Simulation summary

substitutional Ti at the Sc site 4.9 Å below the Al/Sc-terminated Al3Sc(111) surface by BEEF-vdW on rescaled rev-vdW-DF2 geometries (remark: the same calculation in rev-vdW-DF2 missed its lab check on pure metals) => substitution energy (Ti taken from solid Ti, Sc returned to solid Sc) 0.26 eV
bilayer HfSe2 stacked AbC AcB with one layer rotated in plane by 180°, strain: -2% biaxial, stacking order: bottom → top, anions: uppercase by rev-vdW-DF2 (remark: not checked against measurements; rough, as the gap is nearly or fully closed) => valence band maximum relative to the vacuum above -5.350 eV, conduction band minimum relative to the vacuum above -5.228 eV